Compound & Symmetry & System & Theory & Specific surface energy [J m⁻²] \\
\hline
RuPtNi2Al4 (110) & P4mm & t_film = 8.5 Å & DFT (PBEsol) & 1.77 \\